Na2MgGeO4 (space group I-4), neutral O vacancy; HSE; change in net magnetic moment per vacancy: 0.00 μ_B
CuGa3P2Se2 (space group P-4m2), neutral Ga vacancy; r²SCAN; change in net magnetic moment per vacancy: 0.00 μ_B
Y2SiS (space group Cmcm, #63), neutral Vac_S defect; r²SCAN; change in net magnetic moment per vacancy: 0.00 μ_B
AlTi3N2 MAX phase, neutral Vac_Al defect; r²SCAN; change in net magnetic moment per vacancy: 2.4 μ_B
Ag2BeSiS4 (space group I-4, #82), neutral Vac_Si defect; r²SCAN; change in net magnetic moment per vacancy: 0.00 μ_B
CoZr6Cl15 (space group Im-3m, #229), neutral Vac_Cl defect; r²SCAN+rVV10; change in net magnetic moment per vacancy: 0.00 μ_B
BaTm2Te4 (space group Pnma, #62), neutral Vac_Te defect; r²SCAN+rVV10 (remark: unsure; 4f moments left out); change in net magnetic moment per vacancy: 0.00 μ_B
Bi3SbTe6 (space group R-3m), neutral Te vacancy; r²SCAN+rVV10; change in net magnetic moment per vacancy: 0.00 μ_B
AgZn2InTe4 (space group I-42m, #121), neutral Vac_Te defect; r²SCAN+rVV10; change in net magnetic moment per vacancy: 0.00 μ_B
Rb2SbBr5 (space group I4mm), neutral Br vacancy; r²SCAN+rVV10; change in net magnetic moment per vacancy: 1 μ_B
Ag2ZnSnSeS3 (space group Cm, #8), neutral Vac_Zn defect; r²SCAN+rVV10; change in net magnetic moment per vacancy: 0.00 μ_B
rock-salt SrTe (space group Fm-3m), neutral Sr vacancy; r²SCAN; change in net magnetic moment per vacancy: 1.16 μ_B
FeCo4 (space group I4/m, #87), neutral Vac_Co defect; r²SCAN; change in net magnetic moment per vacancy: -1.99 μ_B
MnCoAl5 (space group Cmcm, #63), neutral Vac_Mn defect; r²SCAN; change in net magnetic moment per vacancy: 2.88 μ_B
NaHf3N4 (space group P63/mmc, #194), neutral Vac_N defect; r²SCAN; change in net magnetic moment per vacancy: 0.00 μ_B
NdNiO3 (space group Pnma, #62), neutral Vac_O defect; r²SCAN (remark: 4f moments left out); change in net magnetic moment per vacancy: 2 μ_B
V3Si2O8 (space group P21/c, #14), neutral Va_Si defect; r²SCAN; change in net magnetic moment per vacancy: -4 μ_B
SrMnN2 (space group P21/c, #14), neutral Vac_N defect; r²SCAN; change in net magnetic moment per vacancy: 1 μ_B
Mg2AsN3 (space group Cmc21), neutral Mg vacancy; r²SCAN; change in net magnetic moment per vacancy: 0.00 μ_B
quadruple perovskite SrCu3Ru4O12, neutral Vac_O defect; r²SCAN; change in net magnetic moment per vacancy: 0.01 μ_B
PZT 50/50 (Pb2ZrTiO6) (space group P4mm, #99), neutral Vac_Pb defect; r²SCAN; change in net magnetic moment per vacancy: 0.00 μ_B
LaNi4Pt (space group Cmmm), neutral Ni vacancy; r²SCAN; change in net magnetic moment per vacancy: -0.48 μ_B
zircon thorium germanate, neutral Vac_O defect; HSE; change in net magnetic moment per vacancy: 0.00 μ_B
V2OsC (space group P63/mmc, #194), neutral Va_C defect; r²SCAN; change in net magnetic moment per vacancy: 0.00 μ_B